When Ca2NiAu3Ga4 [P-4m2] (ε_biax = +3.6% in the (100) plane) is calculated with hybrid DFT (HSE06) (remark: doubtful), the DOS within ~0.2 eV of EF is 0.388 states/eV per atom and the strain-induced change in total energy is 14.46 meV atom⁻¹.